Relaxed structures from a DFT study of these cases:
- C on O's site with added H near the interface of amorphous HfO2 on amorphous InGaZn4O7
- C on O's site near the interface of amorphous HfO2 on amorphous InGaZn4O7

They can include metastable forms and reference structures, such as a clean host or a free molecule. Learned potentials proposed many of the starting structures, and made any amorphous part.

A periodic cell (CGa11Hf40In11O156Zn44, charge +2), relaxed in r2SCAN:
263
Lattice="11 0 0 0 11 0 0 0 26.5684" pbc="T T T"
O 4.384 8.601 0.114
O 2.954 6.447 0.626
O 10.961 7.091 0.553
In 1.484 2.459 0.881
O 6.789 8.952 0.856
O 9.711 9.465 0.884
Zn 7.335 7.081 1.082
Zn 0.153 10.753 1.051
O 6.17 5.528 1.306
Zn 5.88 1.764 1.43
Zn 2.814 8.341 1.354
O 1.322 4.437 1.473
O 5.136 10.947 1.549
O 1.822 9.914 1.568
In 7.983 10.498 1.557
Zn 4.398 5.952 1.913
O 10.864 1.523 2.047
Zn 10.169 7.895 2.172
Zn 3.301 10.992 2.211
O 7.777 1.404 2.325
Zn 5.544 9.103 2.407
O 2.591 1.789 2.537
O 5.376 3.229 2.575
O 8.892 4.071 2.66
Zn 6.923 4.33 2.658
Ga 9.296 2.307 2.755
O 8.419 7.207 2.763
O 4.236 7.79 2.789
Zn 1.466 5.122 3.228
O 3.444 5.407 3.604
O 7.004 9.893 3.554
In 3.71 3.178 3.725
O 0.098 6.428 3.666
Zn 0.961 1.758 3.812
O 10.253 9.082 3.944
In 9.047 5.645 4.094
O 3.903 10.54 4.093
Zn 5.736 0.143 4.369
Zn 8.156 8.586 4.359
O 9.929 1.798 4.502
O 1.696 3.474 4.452
Ga 3.71 7.082 4.455
O 7.085 4.851 4.597
O 2.2 8.249 4.681
Zn 10.089 10.859 4.694
Ga 0.396 7.858 4.787
O 5.019 2.009 4.987
Ga 2.666 9.975 5.246
O 1.149 0.177 5.271
Zn 6.361 3.309 5.383
O 8.294 7.151 5.652
O 5.044 7.335 5.68
Zn 0.948 4.524 5.918
O 9.996 4.833 5.863
O 8.766 10.383 6.045
Zn 9.493 2.952 6.074
Zn 6.52 6.101 6.052
O 2.252 5.873 6.381
O 5.917 10.811 6.409
O 0.11 7.795 6.609
Zn 4.626 1.339 6.722
O 7.695 2.387 6.718
Zn 5.351 8.926 6.725
O 5.329 4.425 6.814
Ga 7.593 0.483 6.924
Ga 0.995 1.058 6.94
O 3.279 9.357 6.949
O 0.314 2.757 7.01
Zn 9.905 9.337 7.221
Zn 3.618 4.987 7.315
In 9.447 6.447 7.306
O 2.827 1.054 7.376
Zn 2.038 7.559 7.415
O 7.582 5.5 7.935
C 0.186 10.536 8.18
In 6.576 3.652 8.366
O 6.29 8.318 8.35
Ga 2.907 10.506 8.44
O 5.214 2.021 8.476
O 1.221 9.653 8.641
O 7.695 0.294 8.747
Zn 0.625 3.861 8.662
O 10.626 5.473 8.734
O 9.295 8.224 8.765
O 2.585 4.134 8.88
O 3.218 7.173 8.997
Zn 3.458 2.474 9.318
Zn 4.65 8.335 9.534
O 10.383 10.787 9.476
Zn 5.756 0.596 9.637
In 6.776 6.477 9.588
Ga 0.535 1.172 9.685
In 7.675 9.355 9.749
O 4.258 10.255 9.663
O 2.267 0.91 9.932
O 10.641 2.659 9.926
O 5.291 4.978 9.953
Zn 8.186 1.451 10.447
O 7.368 3.229 10.384
In 3.224 5.61 10.398
Ga 10.301 5.934 10.448
In 10.93 8.951 10.409
O 8.46 6.206 10.896
O 0.633 7.111 10.942
O 6.136 8.025 10.884
O 6.914 0.028 11.081
O 4.212 2.16 11.116
Zn 5.598 3.523 11.374
O 9.047 9.016 11.406
In 3.354 0.012 11.605
Zn 8.416 4.359 11.638
O 10.42 4.612 11.748
O 1.565 9.789 11.773
Zn 10.718 2.709 11.928
O 2.298 4.642 12.033
O 3.781 6.929 12.106
Zn 2.127 7.984 12.148
O 9.091 1.541 12.257
Zn 2.785 2.732 12.381
Zn 8.363 7.498 12.545
Zn 8.999 10.566 12.549
Ga 5.231 7.989 12.617
O 4.731 9.762 12.594
O 1.066 1.82 12.931
Zn 6.234 10.989 12.914
Zn 0.586 5.476 13.086
O 5.154 4.14 13.166
O 3.737 0.943 13.49
O 8.206 4.108 13.536
O 6.647 7.149 13.485
Zn 3.496 5.21 13.572
O 1.434 7.138 13.723
Zn 1.018 10.898 13.722
O 6.519 1.757 13.762
Ga 8.284 2.277 13.887
O 9.582 6.678 13.851
O 10.309 9.945 13.892
O 7.572 9.953 13.856
Zn 6.526 5.148 13.951
O 2.964 3.246 14.35
Zn 10.789 8.117 14.363
O 10.943 4.258 14.601
Hf 4.802 2.303 14.706
O 4.591 8.251 14.728
Zn 4.08 10.296 14.674
O 2.191 9.717 14.832
Hf 1.169 2.707 14.993
O 9.365 1.527 15.168
Hf 9.283 5.246 15.305
O 3.145 5.782 15.421
Hf 2.595 7.727 15.407
Hf 8.816 10.309 15.427
O 1.031 0.87 15.608
O 7.251 5.842 15.627
Hf 6.456 7.745 15.657
O 4.786 0.724 16.021
O 8.395 8.383 16.05
O 5.088 3.791 16.057
O 0.692 7.812 16.15
O 8.208 3.72 16.183
O 7.56 0.443 16.541
O 10.355 9.912 16.638
O 1.85 3.335 16.793
Hf 1.375 10.292 16.9
O 5.38 6.595 17.04
O 5.877 9.125 17.037
Hf 3.382 4.678 17.134
O 9.765 6.011 17.07
O 2.946 8.827 17.139
Hf 8.752 2.066 17.221
Hf 6.618 4.673 17.391
Hf 10.203 7.963 17.525
Hf 5.853 0.093 17.687
O 1.97 0.726 18.105
O 10.24 3.498 18.05
Hf 4.446 7.958 18.232
O 10.172 0.993 18.277
O 7.252 2.86 18.317
O 2.968 6.284 18.308
Hf 0.905 2.322 18.522
O 4.885 4.301 18.499
O 7.677 5.809 18.715
O 0.496 9.287 18.654
O 8.802 8.667 18.903
O 7.48 0.298 19.018
O 4.7 9.918 18.98
O 5.102 1.521 19.217
O 2.299 3.846 19.195
Hf 9.561 5.114 19.171
O 0.178 6.706 19.175
Hf 9.33 10.619 19.589
O 5.633 7.439 19.833
Hf 4.18 3.271 20.091
Hf 1.794 5.69 20.081
Hf 7.194 2.011 20.333
Hf 7.665 7.711 20.288
O 8.635 3.646 20.381
O 0.609 2.036 20.513
Hf 1.132 8.885 20.467
Hf 4.368 0.023 20.58
O 2.737 7.588 20.601
O 2.404 10.404 20.612
O 8.967 1.141 20.849
O 10.922 4.68 20.754
O 8.954 6.406 20.927
O 5.888 3.448 21.107
O 10.856 10.393 21.051
O 3.34 1.731 21.19
O 3.535 5.001 21.191
O 8.338 9.526 21.276
O 6.165 0.544 21.453
Hf 9.985 2.764 21.585
Hf 4.687 7.386 21.678
Hf 1.577 0.816 21.87
O 4.71 9.457 21.879
O 10.943 7.978 22.043
O 6.707 7.984 22.156
O 1.386 5.933 22.301
Hf 10.182 5.904 22.472
O 5.717 5.892 22.649
O 7.834 2.546 22.669
Hf 6.588 10.033 22.716
O 1.683 3.19 22.933
Hf 9.891 9.877 22.862
O 10.819 1.158 22.971
Hf 6.513 4.077 22.982
O 1.577 9.708 22.98
Hf 2.898 4.635 23.126
O 10.273 3.952 23.225
O 8.245 5.485 23.428
O 3.55 7.319 23.355
Hf 1.513 7.689 23.47
O 4.587 3.48 23.633
O 8.274 10.887 23.561
O 2.393 0.968 23.782
O 8.829 8.267 23.782
Hf 7.1 7.078 24.094
O 5.698 0.592 24.241
Hf 0.484 2.473 24.528
O 10.937 6.71 24.47
O 6.037 8.891 24.494
Hf 7.732 1.507 24.652
O 2.429 5.677 24.825
O 10.762 9.674 24.753
Hf 4.043 1.88 24.867
Zn 9.098 4.16 24.914
O 7.156 3.572 24.973
Hf 1.823 10.424 24.984
O 9.512 2.09 25.137
O 5.593 6.107 25.253
O 2.127 8.412 25.288
Hf 3.906 7.149 25.441
O 2.353 2.913 25.59
Hf 9.844 8.081 25.645
O 3.634 0.023 25.792
O 10.934 4.112 25.754
O 8.193 6.965 25.899
Hf 5.534 10.183 26.046
O 0.805 0.861 26.058
O 7.244 0.403 26.326
Zn 5.886 4.386 26.262
O 5.077 2.598 26.399
Hf 1.088 5.607 26.406

A periodic cell (CGa11Hf40In11O156Zn44, charge +2), relaxed in r2SCAN:
263
Lattice="11 0 0 0 11 0 0 0 26.5684" pbc="T T T"
O 4.398 8.609 0.105
O 2.968 6.455 0.624
O 10.982 7.102 0.57
O 6.803 8.952 0.849
In 1.483 2.49 0.851
O 9.73 9.468 0.91
Zn 0.161 10.768 1.021
Zn 7.352 7.087 1.074
O 6.177 5.542 1.308
Zn 2.811 8.351 1.318
Zn 5.891 1.773 1.4
O 1.336 4.46 1.474
In 7.993 10.503 1.546
O 5.16 10.956 1.523
O 1.822 9.92 1.563
Zn 4.404 5.969 1.92
O 10.864 1.538 2.018
Zn 3.318 0.002 2.159
Zn 10.228 7.922 2.201
O 7.772 1.411 2.325
Zn 5.55 9.124 2.393
O 2.601 1.794 2.497
O 5.375 3.235 2.552
O 8.898 4.071 2.649
Zn 6.925 4.326 2.642
Ga 9.299 2.306 2.738
O 8.462 7.216 2.754
O 4.232 7.816 2.777
Zn 1.494 5.151 3.222
O 7.048 9.893 3.538
O 3.457 5.436 3.64
Zn 0.97 1.752 3.748
In 3.717 3.174 3.704
O 0.135 6.445 3.73
O 10.29 9.071 4.02
O 3.956 10.541 4.025
In 9.056 5.648 4.068
Zn 5.784 0.171 4.334
Zn 8.179 8.571 4.331
O 1.703 3.454 4.415
Ga 3.728 7.139 4.448
O 9.95 1.79 4.482
O 7.087 4.858 4.577
Zn 10.121 10.859 4.724
O 2.23 8.279 4.792
Ga 0.435 7.856 4.886
O 5.027 2.029 4.984
Ga 2.755 10.016 5.241
O 1.226 0.22 5.283
Zn 6.37 3.322 5.388
O 8.256 7.162 5.658
O 5.046 7.382 5.681
O 9.95 4.822 5.842
Zn 0.897 4.462 5.862
Zn 9.475 2.933 6.042
Zn 6.493 6.122 5.998
O 8.877 10.464 6.149
O 6.036 10.843 6.343
O 2.16 5.758 6.457
Zn 4.722 1.305 6.725
O 7.71 2.415 6.739
O 0.038 7.745 6.7
Zn 5.405 8.982 6.717
O 5.379 4.471 6.821
Ga 1.121 1.206 6.877
O 3.52 9.73 6.923
Ga 7.637 0.517 6.991
O 0.294 2.809 6.992
Zn 3.633 4.93 7.254
In 9.402 6.4 7.278
O 2.889 1.321 7.442
Zn 9.823 9.346 7.383
Zn 1.578 7.016 7.826
C 0.416 10.403 7.944
O 7.639 5.481 7.997
In 6.607 3.647 8.386
O 6.249 8.309 8.361
Ga 3.064 10.703 8.448
O 5.281 2.005 8.479
O 1.349 9.708 8.453
Zn 0.684 3.866 8.673
O 10.847 5.633 8.677
O 7.74 0.279 8.798
O 2.631 4.155 8.878
O 9.234 8.275 8.893
O 3.075 7.15 9.091
Zn 3.45 2.471 9.27
Zn 4.553 8.326 9.476
In 6.774 6.497 9.6
Ga 0.443 1.022 9.656
O 4.316 10.28 9.716
Zn 5.7 0.802 9.936
O 2.224 0.861 9.907
O 10.742 2.648 9.858
In 7.512 9.397 9.857
O 5.337 4.956 9.963
O 10.167 10.951 10.328
Zn 8.331 1.414 10.389
O 7.407 3.177 10.378
In 3.294 5.543 10.441
Ga 10.297 5.93 10.411
In 10.69 8.959 10.51
O 8.467 6.162 10.868
O 0.543 7.175 10.929
O 6.018 8.005 10.872
O 4.283 2.099 11.032
O 6.964 0.07 11.194
Zn 5.65 3.496 11.383
O 8.829 8.979 11.566
In 3.311 10.938 11.619
Zn 8.432 4.316 11.651
O 10.443 4.612 11.7
O 1.536 9.743 11.747
Zn 10.802 2.719 11.862
O 2.316 4.553 12.023
O 3.732 6.875 12.133
Zn 2.08 7.936 12.084
O 9.105 1.686 12.289
Zn 9.264 10.74 12.313
Zn 2.844 2.659 12.398
Zn 8.303 7.404 12.583
Ga 5.164 7.957 12.648
O 4.74 9.757 12.611
O 1.076 1.804 12.932
Zn 6.365 10.83 13.037
Zn 0.523 5.487 13.109
O 5.153 4.062 13.161
O 3.739 0.972 13.438
O 6.575 7.035 13.43
O 8.182 4.142 13.55
Zn 3.475 5.157 13.579
O 1.39 7.145 13.699
Zn 0.988 10.917 13.738
O 6.563 1.667 13.821
O 10.201 9.996 13.84
Ga 8.291 2.323 13.912
O 9.595 6.669 13.851
Zn 6.478 5.104 14.024
Zn 10.758 8.151 14.348
O 7.205 9.606 14.295
O 2.974 3.23 14.378
O 10.923 4.252 14.596
Zn 4.083 10.283 14.65
Hf 4.825 2.277 14.703
O 4.553 8.223 14.698
O 2.175 9.73 14.794
Hf 1.171 2.719 14.995
O 9.353 1.523 15.18
Hf 9.286 5.271 15.345
O 3.102 5.774 15.407
Hf 2.586 7.728 15.371
Hf 8.778 10.322 15.414
O 1.027 0.879 15.598
O 7.289 5.911 15.627
Hf 6.542 7.863 15.555
O 4.767 0.699 16.006
O 5.122 3.802 16.023
O 0.675 7.869 16.124
O 8.508 8.342 16.12
O 8.205 3.747 16.188
O 7.559 0.467 16.552
O 10.333 9.964 16.599
O 1.842 3.349 16.797
Hf 1.369 10.296 16.883
O 5.377 6.586 16.999
O 5.901 9.12 17.02
Hf 3.389 4.689 17.125
O 9.82 6.01 17.113
O 2.946 8.817 17.106
Hf 8.749 2.082 17.231
Hf 6.615 4.727 17.383
Hf 10.176 8.003 17.495
Hf 5.853 0.091 17.677
O 1.971 0.728 18.086
O 10.244 3.509 18.062
Hf 4.473 7.942 18.179
O 10.168 1.009 18.28
O 7.257 2.886 18.323
O 2.971 6.277 18.308
Hf 0.908 2.323 18.518
O 4.889 4.295 18.484
O 0.455 9.342 18.622
O 7.689 5.837 18.728
O 8.804 8.677 18.915
O 7.484 0.303 19.014
O 4.708 9.907 18.953
O 5.098 1.513 19.199
O 2.308 3.834 19.2
Hf 9.571 5.125 19.186
O 0.229 6.786 19.254
Hf 9.34 10.625 19.583
O 5.629 7.436 19.815
Hf 4.183 3.252 20.076
Hf 1.815 5.685 20.089
Hf 7.199 2.01 20.324
Hf 7.665 7.7 20.275
O 8.643 3.653 20.386
Hf 1.094 8.822 20.412
O 0.615 2.017 20.509
O 2.73 7.574 20.629
O 2.397 10.349 20.591
Hf 4.358 10.995 20.557
O 10.935 4.677 20.749
O 8.974 1.142 20.847
O 8.968 6.409 20.93
O 10.862 10.361 21.045
O 5.888 3.438 21.101
O 3.332 1.701 21.168
O 3.554 4.998 21.189
O 8.337 9.528 21.28
O 6.158 0.536 21.433
Hf 10 2.758 21.577
Hf 4.69 7.376 21.661
Hf 1.579 0.767 21.847
O 4.718 9.445 21.865
O 6.715 7.974 22.143
O 10.947 7.97 22.055
O 1.395 5.925 22.312
Hf 10.195 5.902 22.472
O 5.728 5.887 22.646
O 7.84 2.537 22.665
Hf 6.601 10.029 22.689
O 1.7 3.202 22.925
Hf 9.899 9.866 22.861
O 10.829 1.147 22.958
Hf 6.525 4.072 22.971
O 1.576 9.712 22.993
Hf 2.918 4.636 23.124
O 10.289 3.944 23.222
O 8.262 5.48 23.425
O 3.568 7.324 23.354
Hf 1.534 7.691 23.459
O 4.605 3.474 23.623
O 8.281 10.877 23.559
O 2.395 0.969 23.768
O 8.848 8.253 23.782
Hf 7.115 7.074 24.083
O 5.71 0.591 24.235
Hf 0.505 2.472 24.501
O 10.962 6.709 24.488
O 6.053 8.886 24.481
Hf 7.748 1.506 24.636
Hf 4.053 1.876 24.848
O 2.456 5.679 24.827
O 10.761 9.681 24.767
Zn 9.116 4.151 24.912
O 7.169 3.573 24.968
Hf 1.83 10.425 24.978
O 9.528 2.09 25.123
O 5.611 6.109 25.252
O 2.137 8.412 25.286
Hf 3.926 7.153 25.432
O 2.371 2.918 25.569
Hf 9.861 8.076 25.649
O 3.645 0.021 25.78
O 10.96 4.105 25.758
O 8.21 6.961 25.897
O 0.82 0.872 26.048
Hf 5.553 10.185 26.023
O 7.261 0.407 26.316
Zn 5.896 4.391 26.252
O 5.083 2.607 26.382
Hf 1.101 5.622 26.392

A periodic cell (CGa11Hf40In11O156Zn44, charge +2), relaxed in r2SCAN:
263
Lattice="11 0 0 0 11 0 0 0 26.5684" pbc="T T T"
O 4.403 8.61 0.12
O 2.988 6.441 0.643
O 0.005 7.079 0.565
In 1.489 2.472 0.868
O 6.816 8.923 0.854
O 9.762 9.433 0.929
Zn 0.191 10.738 1.035
Zn 7.357 7.06 1.059
O 6.196 5.514 1.322
Zn 2.828 8.331 1.343
Zn 5.926 1.766 1.392
O 1.349 4.442 1.498
In 8.02 10.472 1.534
O 5.202 10.949 1.494
O 1.84 9.897 1.622
Zn 4.424 5.946 1.934
O 10.889 1.507 2.031
Zn 3.358 0.003 2.112
Zn 10.272 7.883 2.202
O 7.784 1.371 2.347
Zn 5.551 9.125 2.398
O 2.629 1.775 2.506
O 5.402 3.209 2.566
O 8.926 4.024 2.64
Zn 6.951 4.301 2.654
O 8.509 7.145 2.732
Ga 9.319 2.258 2.751
O 4.254 7.79 2.788
Zn 1.538 5.131 3.244
O 7.115 9.85 3.526
In 3.759 3.132 3.734
O 3.493 5.412 3.669
O 0.175 6.447 3.726
Zn 1.003 1.727 3.757
O 4.07 10.5 3.941
In 9.113 5.587 4.054
O 10.287 9.055 4.081
Zn 8.189 8.46 4.245
Zn 5.889 0.179 4.31
O 1.743 3.426 4.429
O 9.981 1.746 4.488
Ga 3.765 7.121 4.465
O 7.145 4.816 4.59
O 2.268 8.276 4.834
Zn 10.205 10.828 4.791
Ga 0.468 7.842 4.909
O 5.095 1.975 4.995
Ga 2.852 10.024 5.159
O 1.327 0.211 5.297
Zn 6.423 3.283 5.419
O 8.283 7.146 5.664
O 5.116 7.371 5.661
O 10.007 4.767 5.825
Zn 0.961 4.408 5.899
Zn 6.514 6.075 5.998
Zn 9.549 2.87 6.067
O 6.306 10.818 6.283
O 2.171 5.756 6.481
O 9.371 10.743 6.545
Zn 4.85 1.208 6.738
O 0.01 7.698 6.706
Zn 5.579 8.973 6.66
O 7.778 2.437 6.782
O 5.386 4.444 6.806
O 3.775 9.856 6.772
Ga 1.212 1.175 6.906
O 0.351 2.767 7.026
Ga 7.796 0.558 7.085
Zn 3.64 4.886 7.254
In 9.414 6.286 7.254
Zn 9.727 9.142 7.429
O 2.984 1.399 7.455
Zn 1.525 6.929 7.905
O 7.63 5.471 7.981
C 1.242 10.454 8.277
Ga 3.166 10.667 8.32
In 6.602 3.652 8.412
O 6.229 8.322 8.381
O 5.332 1.984 8.474
O 0.583 9.434 8.515
Zn 0.689 3.821 8.739
O 10.86 5.613 8.695
O 7.692 0.286 8.877
O 2.632 4.16 8.885
O 9.127 8.207 8.967
O 3.028 7.192 9.139
Zn 3.455 2.445 9.245
Zn 4.535 8.344 9.485
In 6.8 6.53 9.587
Ga 0.361 1.004 9.672
O 4.309 10.323 9.702
O 10.627 2.634 9.851
O 5.348 4.985 9.942
In 7.468 9.413 9.927
Zn 5.712 0.841 9.996
O 2.134 1.009 10.05
Zn 8.353 1.442 10.418
O 7.392 3.187 10.403
In 3.306 5.542 10.443
Ga 10.267 5.933 10.424
O 10.084 10.976 10.424
In 10.635 8.979 10.598
O 8.441 6.137 10.891
O 5.986 8.006 10.883
O 4.303 2.115 11.011
O 0.49 7.178 10.963
O 6.966 0.088 11.268
Zn 5.638 3.529 11.391
O 8.772 8.966 11.623
In 3.264 10.94 11.596
Zn 8.421 4.299 11.689
O 10.435 4.612 11.713
O 1.504 9.735 11.755
Zn 10.79 2.715 11.866
O 2.323 4.535 12
O 3.712 6.87 12.149
Zn 2.06 7.925 12.07
O 9.078 1.738 12.338
Zn 9.171 10.771 12.337
Zn 2.825 2.651 12.384
Zn 8.27 7.377 12.61
O 4.695 9.761 12.602
Ga 5.133 7.965 12.659
O 1.048 1.827 12.972
Zn 0.435 5.537 13.141
Zn 6.303 10.851 13.08
O 5.133 4.071 13.168
O 3.728 0.99 13.417
O 6.538 7.038 13.454
O 8.163 4.173 13.593
Zn 3.436 5.161 13.57
O 1.365 7.168 13.707
O 10.162 10.022 13.84
Zn 0.947 10.944 13.756
O 6.546 1.686 13.861
O 9.588 6.675 13.871
Ga 8.271 2.353 13.953
Zn 6.444 5.107 14.06
O 7.158 9.616 14.322
O 2.954 3.244 14.389
Zn 10.735 8.184 14.356
O 10.899 4.279 14.634
Zn 4.038 10.302 14.647
Hf 4.798 2.289 14.71
O 4.521 8.247 14.71
O 2.134 9.753 14.814
Hf 1.15 2.743 15.007
O 9.333 1.539 15.213
Hf 9.265 5.291 15.388
O 3.084 5.791 15.405
Hf 2.556 7.742 15.377
Hf 8.746 10.337 15.416
O 1.008 0.908 15.628
Hf 6.511 7.875 15.565
O 7.272 5.927 15.656
O 4.735 0.707 16.013
O 5.117 3.819 16.025
O 0.646 7.864 16.133
O 8.489 8.35 16.122
O 8.195 3.762 16.222
O 7.529 0.481 16.555
O 10.312 9.976 16.581
O 1.834 3.373 16.816
Hf 1.346 10.321 16.9
O 5.342 6.587 17.009
O 5.878 9.124 17.031
Hf 3.383 4.705 17.117
O 2.909 8.824 17.127
O 9.804 6.026 17.167
Hf 8.734 2.08 17.254
Hf 6.597 4.731 17.404
Hf 10.145 8.031 17.493
Hf 5.832 0.097 17.68
O 1.971 0.743 18.103
O 10.232 3.514 18.082
Hf 4.444 7.944 18.192
O 10.164 1.014 18.285
O 7.241 2.895 18.344
O 2.956 6.274 18.317
Hf 0.904 2.336 18.529
O 4.871 4.288 18.491
O 0.386 9.395 18.633
O 7.662 5.84 18.761
O 8.771 8.681 18.914
O 7.486 0.309 19.009
O 4.697 9.906 18.961
O 5.088 1.506 19.21
O 2.299 3.827 19.234
Hf 9.546 5.119 19.212
O 0.272 6.857 19.317
Hf 9.347 10.618 19.583
O 5.615 7.436 19.819
Hf 4.175 3.241 20.084
Hf 1.823 5.684 20.105
Hf 7.193 1.996 20.332
Hf 7.652 7.689 20.274
O 8.633 3.65 20.402
Hf 1.067 8.782 20.394
O 0.611 2.009 20.521
O 2.739 7.578 20.634
O 2.385 10.325 20.579
Hf 4.344 10.98 20.567
O 8.974 1.133 20.849
O 10.932 4.682 20.751
O 8.975 6.415 20.935
O 5.882 3.423 21.112
O 10.86 10.343 21.056
O 3.322 1.686 21.178
O 3.575 5.015 21.191
O 8.333 9.52 21.286
O 6.154 0.522 21.437
Hf 9.996 2.745 21.588
Hf 4.686 7.364 21.664
Hf 1.572 0.736 21.84
O 4.712 9.434 21.878
O 6.712 7.96 22.145
O 10.948 7.969 22.071
O 1.404 5.927 22.317
Hf 10.204 5.895 22.476
O 7.848 2.521 22.67
O 5.728 5.875 22.666
Hf 6.599 10.017 22.69
Hf 9.89 9.85 22.861
O 10.834 1.145 22.96
O 1.727 3.234 22.96
Hf 6.536 4.06 22.973
O 1.602 9.709 23.001
Hf 2.953 4.659 23.134
O 10.3 3.935 23.227
O 8.268 5.468 23.418
O 3.57 7.299 23.363
Hf 1.539 7.693 23.464
O 4.62 3.468 23.638
O 8.279 10.863 23.563
O 2.381 0.979 23.775
O 8.848 8.238 23.787
Hf 7.117 7.058 24.083
O 5.716 0.579 24.245
Hf 0.529 2.464 24.501
O 10.973 6.693 24.487
O 6.052 8.867 24.485
Hf 7.763 1.497 24.639
O 10.77 9.658 24.763
Hf 4.056 1.872 24.854
Zn 9.132 4.138 24.917
O 2.475 5.666 24.851
O 7.185 3.565 24.972
Hf 1.837 10.419 24.976
O 9.543 2.078 25.121
O 5.619 6.106 25.273
O 2.148 8.405 25.293
Hf 3.934 7.152 25.447
O 2.385 2.902 25.6
Hf 9.876 8.05 25.646
O 3.65 0.012 25.783
O 10.975 4.087 25.769
O 8.228 6.93 25.893
Hf 5.566 10.177 26.02
O 0.83 0.85 26.063
O 7.29 0.385 26.314
Zn 5.908 4.38 26.252
O 5.101 2.594 26.384
Hf 1.123 5.593 26.406
